Calculated properties

Q: What does SOGGA give for substitutional S on the Se site (SSe) in Zr5Sb3Se (space group P6_3/mcm) (substituted fraction x = 1/4)?
A: The density of states N(E) averaged over approximately E_F ± 0.4 eV is 0.559 states/eV per atom.